Simulation summary

Task: estimate the DFT-PBEsol result for β-tridymite SiO<sub>2</sub> (+2.4% [11-20] uniaxial strain).
Answer: strain energy 4.371 meV atom⁻¹ and uniaxial stress (+ tensile, − compressive) 3.440 GPa

Task: estimate the optB88-vdW result for MoGeSi (Cmmm, orthorhombic) (+2.4% [001] uniaxial strain).
Answer: calculated band-gap energy 0.00 eV

Task: estimate the DFT-r2SCAN result for Mg3Zn3SSe5 (Cm) (+2.25% biaxial strain in the (001) plane, other dimensions held).
Answer: calculated band-gap energy 2.05 eV

Task: estimate the DFT-PBE result for Sr<sub>2</sub>FeNbO<sub>6</sub> (P4/mmm, tetragonal) (remark: doubtful).
Answer: spin polarization near E<sub>F</sub> -40.90 %